When the reaction Y-O-H* + SiH3(NiPr2) → Y-O-SiH3* + HNiPr2 (next cycle's ligand exchange; following O-H* + YCp3 → O-Y(C5H5)2* + CpH and then O-Y(C5H5)2* + H2O → O-Y(C5H5)(OH)* + CpH and then O-Y(C5H5)(OH)* + H2O → O-Y(OH)2* + CpH; the grafted Y is bonded to three O and one OH of the surface) on α-cristobalite SiO2(101) with 4.9 single silanols per nm² (1.63 nm² cell) is calculated with transition-state theory on rev-vdW-DF2//r2SCAN+rVV10 (remark: r2SCAN+rVV10 missed its lab check on barriers; a barrierless path may exist; a surface group had already gained or lost an atom, unlike in the equation; the reference surface relaxed to a lower form; the starting fragment isn't quite the equation's), the log10(k/s⁻¹) from the adsorbed state at 100 °C is 7.5, the log10(k/s⁻¹) from the adsorbed state at 200 °C is 8.7, the log10(k/s⁻¹) from the adsorbed state at 300 °C is 9.5 and the log10(k/s⁻¹) from the adsorbed state at 400 °C is 10.0. We ran transition-state theory on HSE06-D3(BJ)//r2SCAN+rVV10 on the reaction N-Si(NCO)3* + NH3 → N-Si(NCO)2(NH2)* + HNCO (co-reactant's ligand exchange; following N-H* + Si(NCO)4 → N-Si(NCO)3* + HNCO; the grafted Si is bonded to one NH of the surface) on β-Si3N4(0001) (NH2: 6.0/nm², NH: 6.0/nm²) (1.50 nm² supercell) (remark: r2SCAN+rVV10 missed its lab check on barriers; a higher saddle may lie on the way; the products lie above the transition state) and found that its log10(k/s⁻¹) from the adsorbed state at 300 °C is 7.3 and its log10(k/s⁻¹) from the adsorbed state at 400 °C is 7.8. We ran transition-state theory on rev-vdW-DF2//r2SCAN+rVV10 on the reaction Si4H10(g) → Si2H5* + Si2H5* (dissociative adsorption; Si2H5 goes to the Ge rest atom and Si2H5 to the Ge adatom) at an adatom and the nearest rest atom (bare Ge and bare Ge) on clean germanium (111) surface with a 2×2 array of adatoms (1.66 nm² surface cell) (remark: r2SCAN+rVV10 missed its lab check on barriers) and found that its log10(k/s⁻¹) from the adsorbed state at 300 °C is 5.8, its log10(k/s⁻¹) from the adsorbed state at 400 °C is 6.7 and its log10(k/s⁻¹) from the adsorbed state at 500 °C is 7.4. When the etch step (*Si)(*SiH)2SiI + I(g) → (*SiH)2SiI2 + *Si• (I• breaking the Si-Si back bond) on Si(110), with one H on each top Si atom (1.25 nm² cell) is calculated with transition-state theory on r2SCAN+rVV10 (remark: this method missed its lab check on barriers; semilocal DFT tends to lower or remove radicals' barriers), the log10(k/s⁻¹) from the adsorbed state at 25 °C is 0.3, the log10(k/s⁻¹) from the adsorbed state at 250 °C is 5.8 and the log10(k/s⁻¹) from the adsorbed state at 600 °C is 8.7.